Simulation summary

- monoclinic Ba<sub>2</sub>Bi<sub>2</sub>O<sub>2</sub>Te<sub>3</sub>(20-1) surface (C2/m): HSE06, as a correction to r2SCAN+rVV10 ionisation energy by HSE06 4.90 eV, electron affinity by HSE06 at the most stable face 3.21 eV
- Ge2TeSe (R3m), (11-20) surface: HSE06, as a correction to r2SCAN+rVV10 ionisation energy by HSE06 4.75 eV, electron affinity by HSE06 at the most stable face 4.01 eV
- orthorhombic gadolinium oxynitrate(100) surface (Aem2): HSE06, as a correction to r2SCAN+rVV10 ionisation energy by HSE06 9.03 eV, electron affinity by HSE06 at the most stable face 4.32 eV
- wurtzite-stannite Cu<sub>2</sub>MgSiSe<sub>4</sub>(010) surface: HSE06, as a correction to r2SCAN+rVV10 ionisation energy by HSE06 5.63 eV, electron affinity by HSE06 3.48 eV
- HgCd2SeS2 (Cmc21), (100) surface: HSE06, as a correction to r2SCAN+rVV10 ionisation energy by HSE06 6.34 eV, electron affinity by HSE06 4.95 eV
- cubic Hg<sub>3</sub>OCl<sub>4</sub>(100) surface (P2<sub>1</sub>3): HSE06, as a correction to r2SCAN+rVV10 (remark: about 0.5 eV more on a face of like energy) ionisation energy by HSE06 7.95 eV, electron affinity by HSE06 5.22 eV
- orthorhombic Cs<sub>2</sub>NiAs<sub>2</sub>(100) surface (Cmcm): HSE06, as a correction to r2SCAN+rVV10 ionisation energy by HSE06 3.03 eV, electron affinity by HSE06 1.50 eV
- orthorhombic CdGeAsP(110) surface (I2<sub>1</sub>2<sub>1</sub>2<sub>1</sub>): HSE06, as a correction to r2SCAN+rVV10 ionisation energy by HSE06 5.33 eV, electron affinity by HSE06 4.20 eV
- Ga2AlN3 (Cmc21), (100) surface: HSE06, as a correction to r2SCAN+rVV10 ionisation energy by HSE06 6.68 eV, electron affinity by HSE06 at the most stable face 2.63 eV
- monoclinic silver(I) tellurite(100) surface (P2<sub>1</sub>/c): HSE06, as a correction to r2SCAN+rVV10 ionisation energy by HSE06 5.90 eV, electron affinity by HSE06 2.69 eV
- AcNbO4 (I41/a), (001) surface: HSE06, as a correction to r2SCAN+rVV10 ionisation energy by HSE06 7.82 eV, electron affinity by HSE06 at the most stable face 1.79 eV
- calcio-olivine (C2S), (010) surface plane, against: SiC: HSE06, as a correction to r2SCAN (remark: about 0.4 eV more on a face of like energy) ionisation energy by HSE06 5.93 eV, electron affinity by HSE06 0.00 eV
- monoclinic Gd<sub>2</sub>W<sub>4</sub>O<sub>15</sub>(011) surface (P2<sub>1</sub>/c): HSE06, as a correction to r2SCAN+rVV10 (remark: about 1.2 eV more on a face of like energy) ionisation energy by HSE06 8.90 eV, electron affinity by HSE06 at the most stable face 3.40 eV
- trigonal Ge<sub>2</sub>As<sub>2</sub>Se<sub>5</sub>(0001) surface (P-3m1): HSE06, as a correction to r2SCAN+rVV10 ionisation energy by HSE06 4.75 eV, electron affinity by HSE06 at the most stable face 4.12 eV
- Sr2ZrO4 (Pbam), (101) surface: HSE06, as a correction to r2SCAN ionisation energy by HSE06 5.31 eV, electron affinity by HSE06 0.20 eV
- tetragonal cadmium diarsenide(110) surface (I4<sub>1</sub>22): HSE06, as a correction to r2SCAN+rVV10 (remark: about 0.7 eV more on a face of like energy) ionisation energy by HSE06 4.51 eV, electron affinity by HSE06 3.58 eV
- RbSrCl₃ (R3̄), (0001) facet, atoms: as cut: HSE06, as a correction to r2SCAN ionisation energy by HSE06 6.22 eV, electron affinity by HSE06 -0.35 eV
- tetragonal Ag<sub>2</sub>CdSiTe<sub>4</sub>(001) surface (I-42m): HSE06, as a correction to r2SCAN+rVV10 ionisation energy by HSE06 5.00 eV, electron affinity by HSE06 at the most stable face 3.75 eV
- orthorhombic Y<sub>3</sub>CoO<sub>6</sub>(110) surface (Cmc2<sub>1</sub>): HSE06, as a correction to r2SCAN+rVV10 ionisation energy by HSE06 5.94 eV, electron affinity by HSE06 2.63 eV
- tetragonal Ca<sub>4</sub>ZnO<sub>5</sub>(130) surface (I4): HSE06, as a correction to r2SCAN+rVV10 ionisation energy by HSE06 5.13 eV, electron affinity by HSE06 0.18 eV
- rhombohedral CuMnCl<sub>3</sub>(0001) surface (R-3): HSE06, as a correction to r2SCAN+U+rVV10 ionisation energy by HSE06 6.85 eV, electron affinity by HSE06 2.78 eV
- β-lithium gallium oxide(010) surface: HSE06, as a correction to r2SCAN+rVV10 ionisation energy by HSE06 7.95 eV, electron affinity by HSE06 at the most stable face 2.83 eV
- monoclinic arsenic(III) selenide(010) surface (P2<sub>1</sub>/c): HSE06, as a correction to r2SCAN+rVV10 ionisation energy by HSE06 5.44 eV, electron affinity by HSE06 3.74 eV
- monoclinic InAlO<sub>3</sub>(100) surface (C2/m), against: SiC: HSE06, as a correction to r2SCAN ionisation energy by HSE06 7.59 eV, electron affinity by HSE06 3.24 eV
- orthorhombic PtGeS(010) surface (Pca2<sub>1</sub>): HSE06, as a correction to r2SCAN+rVV10 ionisation energy by HSE06 6.26 eV, electron affinity by HSE06 at the most stable face 4.83 eV
- wurtzite-derived zinc titanium nitride(100) surface, against: water: HSE06, as a correction to r2SCAN+rVV10 ionisation energy by HSE06 5.25 eV, electron affinity by HSE06 1.71 eV
- K3BiTe3 (P213), (110) surface: HSE06, as a correction to r2SCAN+rVV10 ionisation energy by HSE06 5.33 eV, electron affinity by HSE06 at the most stable face 3.19 eV
- zincblende GeSi(110) surface: HSE06, as a correction to r2SCAN+rVV10 ionisation energy by HSE06 5.13 eV, electron affinity by HSE06 at the most stable face 4.04 eV
- tetragonal Zn<sub>4</sub>TeSe<sub>2</sub>S(102) surface (I-4), against: TiO2: HSE06, as a correction to r2SCAN+rVV10 ionisation energy by HSE06 6.12 eV, electron affinity by HSE06 3.69 eV
- orthorhombic RbErHgTe<sub>3</sub>(100) surface (Cmcm): HSE06, as a correction to r2SCAN+rVV10 (remark: a learned potential puts a cut that couldn't be used 0.06 J/m² lower; 4f levels left out) ionisation energy by HSE06 4.52 eV, electron affinity by HSE06 2.93 eV
- monoclinic LaAsO<sub>3</sub>(11-1) surface (P2<sub>1</sub>/m): HSE06, as a correction to r2SCAN+rVV10 ionisation energy by HSE06 6.10 eV, electron affinity by HSE06 at the most stable face 2.14 eV
- monoclinic Cu<sub>2</sub>ZnGeTe<sub>2</sub>S<sub>2</sub>(100) surface (C2): HSE06, as a correction to r2SCAN+rVV10 (remark: about 0.5 eV more on a face of like energy) ionisation energy by HSE06 5.01 eV, electron affinity by HSE06 at the most stable face 3.94 eV